First-principles data

Calculations on a Ba_Ca (q = 0) center in ordered Ba0.5Ca0.5 (R-3m, No. 166) (32-atom supercell, Ca-rich conditions) with PBEsol yield a formation enthalpy of -0.12 eV.
With PBEsol, we obtain for the AgFe2S3(010) surface (P2_1/c, No. 14) (9.2 Å thick film) (remark: doubtful) a work function φ of 5.28 eV.
With PBEsol, we obtain for the (001) surface of CuSn2 (Pnma) (5.9 Å film) a work function φ of 4.32 eV.
With mTASK, we obtain for the Au2RhY(100) surface (I4/mmm, No. 139) (8.0 Å thick film) a work function φ of 3.24 eV.
Calculations on CuAu3 (Pmmn, No. 59) with PBEsol yield an average DOS within approximately ±0.2 eV of the Fermi level of 0.304 states/eV per atom.
With PBEsol, we obtain for GaAl2N3 (P31m) an E_form of -1.22 eV atom⁻¹.
With rev-vdW-DF2, we obtain for a Ge_Zn (q = 0) center (site 3 of 3) in Zn5Ir6Ge (Cmmm, No. 65) (pure-element reservoirs, 36-atom supercell) (remark: doubtful: it includes the strain energy of another functional's geometry) a formation enthalpy of -0.25 eV.
Calculations on ordered Ba0.5Sr2.5InGaSn2 (C2, No. 5) with PBEsol yield a calculated bandgap of 0.00 eV.
With HSE12, we obtain for a nanosheet of hafnium disulfide (R-3m, No. 166) (4-layer) a calculated min. direct gap of 3.183 eV.
With N12, we obtain for a slab model of the (101) surface of tantalum diarsenide (thickness of about 10 Å, with substitution of the outermost As by Si) a calculated bandgap of 0.00 eV.
Calculations on Zn3BeSeTe3 (Cm, No. 8) with PBEsol+D3(BJ) yield an orientationally averaged effective hole mass (harmonic average) of 0.279 mₑ.
Calculations on ScCu2Zn10 (P-1) with HSE03 yield an average DOS within approximately ±0.4 eV of the Fermi level of 0.307 states/eV per atom.
Calculations on a slab model of the (110) surface of PtTi (thickness of about 8 Å, with substitution of the outermost Pt by Pd) with HSE06 yield a calculated bandgap of 0.00 eV.
With HSE06, we obtain for AlCsTe3 (P2_1/c, No. 14) a calculated widest gap in the density of states around E_F of 2.221 eV and a calculated HOMO-LUMO energy gap ΔE_HL of 2.221 eV.
With HSE06+D3(BJ), we obtain for a Zr_Hf center (site 3 of 4) in SnHf4S7Se3 (P3m1, No. 156) (substitution level 1/12) a calculated widest gap in the density of states around E_F of 1.127 eV and a calculated HOMO-LUMO energy gap ΔE_HL of 1.127 eV.
Calculations on the PtCoW(110) surface (Imm2, No. 44) (10.9 Å thick film) with PBEsol yield a specific surface energy of 2.60 J/m^2.